| formula | case | method | remark | formation energy shift for q = 0 under -2% in-plane biaxial strain on (001), energetically preferred orientation [meV] | formation energy shift for q = 0 under +2% in-plane biaxial strain on (001), energetically preferred orientation [meV] |
|---|---|---|---|---|---|
| elemental silicon (Si) | Zn_{Si}-Hᵢ, most stable geometry for each charge state | HSE | it may have changed its form | 77 | -241 |